Calculated properties

- Sr3MgRh3 (space group Cmcm): DFT (r2SCAN) Bader partial charge averaged over Sr sites 1.25 e, Bader partial charge averaged over Mg sites 1.30 e, Bader partial charge averaged over Rh sites -1.68 e